DFT results

r2SCAN+rVV10 run on ordered Hf₀.₅Zr₀.₂₅Ti₀.₂₅NBr (space group Fmm2) (remark: doubtful: it includes the strain energy of another functional's geometry) finished: energy of mixing from HfZrN2Br2 and HfTiN2Br2 in the Pmm2 structure = -0.704 meV/atom